Computed values

Within HSE06 on r²SCAN+rVV10 geometries, tetragonal (P42/nmc) Hf0.5Zr0.5O2 with Ga on 6.25% of the cation sites and F on 3.12% of the anion sites (stress-free, one quasi-random Hf15Zr15Ga2O62F2 cell) (remark: not checked against measurements) is found to have a calculated electronic band gap (counting any defect levels) of 5.90 eV.

An H atom (neighbours Ga at 1.63 Å (which has 3 O), Ga at 1.84 Å (3 O); nearest O at 2.65 and 2.76 Å) at an O vacancy holding one H (charge 0; as H on metal; the missing O was bonded to 3 Ga; nearest metals Ga at 1.6 Å, Ga at 1.9 Å, Ga at 2.1 Å, Ga at 3.6 Å and Ga at 3.6 Å) in amorphous Ga-Zn oxide (Ga:Zn = 2:1) was studied in HSE06 on r²SCAN geometries (remark: a learned potential made the glass; this form is never the stable one in HSE06), where its integrated s spin density within the atom's PAW sphere equals 0.029 electrons.

Within rev-vdW-DF2, the reaction CH2CHC(CCH)CHC* + O* → CHCHC(CCH)CHC* + OH* on Ru(10-15) is found to have a C-H bond length in the transition state (breaking bond) of 1.53 angstrom, a transition-state H–O distance for the bond being formed of 1.27 angstrom, a magnitude of the TS imaginary frequency with the slab atoms held fixed of 1656 cm-1, a net charge on the adsorbate at the saddle point (Bader partitioning) of -2.11 e and a zero-point energy correction to the forward activation energy of -0.17 eV.

an isolated pair of neutral Zn and W atoms (lowest electronic state found, the interaction energy over the bare nuclei's repulsion) was studied in scalar-relativistic r²SCAN (remark: not checked against measurements), where its screening function at an interatomic distance of 0.35 Å equals 0.0854, its screening function at an interatomic distance of 0.4 Å equals 0.0658, its screening function at an interatomic distance of 0.45 Å equals 0.0518, its screening function at an interatomic distance of 0.5 Å equals 0.0413, its screening function at an interatomic distance of 0.6 Å equals 0.0264 and its screening function at an interatomic distance of 0.7 Å equals 0.0167.

A surface Zn atom (bonded to 3 O, and to O of the adsorbate; 1.4 Å below the adsorbate-free surface's top heavy atom; one of 3 alike) beside the adsorbed product of the step OH* + MeSO3H → O3SMe* + H2O on ZnO(0001) (wurtzite, hydroxylated, 5.6 bridging OH/nm²) (0.92 nm⁻² coverage) was studied in HSE06 ΔSCF on r²SCAN+rVV10 geometries (remark: its lab check passed, but had no case like this; the slab has an unscreened polarization field; the slab's own field lowers the top's lines by roughly 0.2 eV against the substrate's; the product may have lower forms), where its XPS chemical shift of Zn 2p3/2 from the substrate component equals 0.74 eV.

SnO$_2$ (P42/mnm) doped on the Sn site at an atomic ratio Mo/(Mo+Sn) of 6.25% (1.7×10²¹ cm⁻³) (periodically repeated neutral dopants, lattice constants fixed at the undoped r2SCAN values, no SOC) was studied in HSE06 on r²SCAN geometries (remark: not checked against measurements), where its dopant scattering strength for electrons 1.90 eV from the band edge at scattering vector 0.82 Å⁻¹, as rms matrix element times cell volume equals 54 eV Å³.

SrMg$_2$Pd (No. 63) (geometry optimized at the r²SCAN level, axis convention a < c < b) was studied in PBEsol + Boltzmann transport with a constant relaxation time (remark: the same calculation in r2SCAN missed its lab check on Hall coefficients for a constant mean free path; a component's sign depends on the scattering that is assumed; so anisotropic that a polycrystal's value can lie far from the mean), where its ordinary R$_H$ at 295 K (H ∥ a, low-field limit, negative if electron-like) equals -1.67 ×10⁻¹⁰ m³/C, its ordinary Hall effect (OHE) coefficient in a weak b-axis magnetic field at 295 K (negative for electrons) equals 0.804 ×10⁻¹⁰ m³/C, its ordinary part of the weak-field Hall coefficient at 295 K for H//c (R$_H$ < 0 if electron-like) equals 1.12 ×10⁻¹⁰ m³/C and its ordinary Hall effect (OHE) coefficient averaged over orientations at 295 K (weak field, negative for electrons) equals 0.085 ×10⁻¹⁰ m³/C.

gallium monoarsenide (GaAs) (No. 216) ((111)[11$\bar{2}$] shear loading, all other σ$_{ij}$ = 0) was studied in RPBE (remark: the same calculation in r2SCAN missed its lab check), where its ideal shear strength (ISS) taken as the first peak in true stress equals 5.26 GPa.

[VO(C$_2$H$_5$NO$_2$)(OH)$_2$(H$_2$O)$_2$]+ (solvent: water) (distorted octahedral, singlet, ligand bound by 1 carboxyl O, protonated at amine N; ligand, in any protonation state: glycinate) was studied in ωB97M-V/SMD//B3LYP-D4 with no outer waters, where its highest occupied orbital eigenvalue ε$_H$ equals -10.658 eV, its LUMO energy (may be a diffuse state) equals -0.745 eV, its ΔG$_{solv}$ (implicit solvent) equals -437.5 kJ mol⁻¹ and its dipole moment in the center-of-mass frame equals 21.46 D.

H$_3$PO$_4$-induced splitting of Ga(OH)$_2$(H$_2$O)-OGa(OH)$_2$(H$_2$O) (Ga$_2$O$_3$ model cluster) at its Ga–O bond under aqueous conditions (3 additional explicit waters, etchant concentration 1 mol/L, via initial coordination of the entering group to the metal) was studied in ωB97M-V/C-PCM//B3LYP-D4 (remark: this method missed its lab check; the metal has fewer neighbors than in many solids, so may react far more easily than its film; the metal may hold too few waters; ωB97M-V's barriers on metals are below measured ones; forms with a further bridge, which can be much lower, were left out), where its Gibbs free energy barrier at 25 °C (largest rise from the reactants or any preceding minimum) equals 44.8 kJ mol⁻¹ and its log10 of the per-bond transition state theory rate in s⁻¹ at 25 °C in 1 M etchant equals 5.0.

Within ωB97M-V without VV10//ωB97X-D3(BJ), gaseous MoCl(NCMe)2 (name: bis(acetonitrile)chloromolybdenum) (remark: not checked against measurements) is found to have a mean static electronic polarizability ⟨α⟩ of 20.3 Å^3.

Within LAK on r²SCAN geometries, an In atom (with a share of the trapped electrons; neighbours O at 2.10, 2.13, 2.35 and 2.41 Å; nearest metal In at 2.89 Å; 2.85 Å from the defect) at interstitial H (charge -1; as a hydroxyl; nearest metals Zn at 2.3 Å, In at 2.5 Å, Ga at 2.6 Å, In at 2.8 Å and In at 3.4 Å) in amorphous In-Ga-Zn oxide (In:Ga:Zn = 3:2:1) (remark: such values missed their lab check, which had only other elements; a learned potential made the glass; it may ionize in a larger cell; metals trap two of the electrons, and in HSE06 such forms are almost never as stable as charge +1) is found to have a ¹¹⁵In quadrupole coupling C_Q (eQV_zz/h) of -320 MHz and a η (EFG) of 0.62.

Within rev-vdW-DF2//r²SCAN+rVV10, the reaction RuO4 → RuO3* + O* at a full inhibitor layer of trichloro(propyl)silane (bound by Si(nPr)Cl3 → SiC3H7Cl2* + Cl*; 2.0 per nm²), less one molecule per cell, on clean (111) surface of copper (lateral cell area: 1.48 nm²) (remark: not checked against measurements; its electronic state is in doubt; the inhibitors move aside, over an unknown barrier) is found to have a TS energy relative to separated reactants of -1.87 eV, a transition-state energy relative to the adsorbed state of 0.71 eV and a transition-state energy difference between the inhibited and uninhibited surfaces (inhibited − uninhibited, each at its best site) of -0.07 eV.

Within DFT-r2SCAN, Mo incorporated on the Al sublattice in ordered In$_{0.125}$Al$_{0.875}$N (No. 8) (chemically ordered alloy, 4b site, 4 N neighbors, mean bond length 1.90 Å) (remark: this charge state isn't settled) is found to have a Q$_{Bader}$(Mo), q = 0 of 1.49 e.

Within B3LYP-D4/C-PCM, the fourth transition state in the aqueous cleavage of the Nb-N bond of NbO(OH)2-NHNbO(OH)2 (a cluster model of the oxidised surface of a nitride of Nb) by H3PO4 (3 further explicit waters, etchant at 1 mol/L, a path on which the metal first binds the new group; at this point: Nb-N breaks) is found to have a niobium–nitrogen separation along the bond to the leaving group of 3.201 angstrom and a magnitude of the imaginary frequency ν‡ of 66 cm-1.

An O atom (bonded to 1 Ga and 2 Zn; 3.00 Å from the defect) at an O vacancy holding one H (charge +1; as H on metal; the missing O was bonded to 1 Ga and 3 Zn; nearest metals Zn at 1.5 Å, Zn at 2.1 Å, Zn at 2.1 Å, Ga at 2.4 Å and Zn at 3.4 Å) in amorphous Ga-Zn oxide (Ga:Zn = 1:5) was studied in DFT-r2SCAN (remark: not checked against measurements; a learned potential made the glass; without the cell's charged background, about 0.2 eV higher per unit of positive charge; with the core hole its sign may differ), where its O 1s XPS binding energy shift (initial-state approximation) referenced to the mean of all O sites in the defect-free film equals -0.29 eV and its initial-state ΔBE(O 1s) vs. the same atom without the defect equals -0.09 eV.